Calculations on SnMoO4 in I41md, #109 with r2SCAN+U yield a total magnetic moment per atom of 0.33 μB/atom.